Calculations on an O atom (neighbours Ga at 1.85 Å (which has 4 O), Zn at 1.91 Å (3 O), Ga at 1.92 Å (3 O); 3.1 Å from the defect) at an O vacancy (charge +1; the missing O was bonded to 1 Ga and 2 Zn; nearest metals Ga at 1.8 Å, Zn at 2.6 Å, Zn at 2.8 Å, In at 3.0 Å and Ga at 3.7 Å) in a-InGaZnO₄ (low density, 4.75 g/cc) with LAK on r²SCAN geometries (remark: not checked against measurements; a learned potential made the glass; this form is never the stable one in HSE06) yield a ¹⁷O isotropic hfcc of -101 MHz, a ¹⁷O hyperfine tensor eigenvalue closest to zero of -88.0 MHz, a ¹⁷O hyperfine principal value (intermediate in magnitude) of -88.0 MHz and a largest-magnitude principal value of the ¹⁷O hyperfine tensor of -126 MHz.